RuAgGaAl (F-43m) | r2SCAN | computed energy band gap 0.00 eV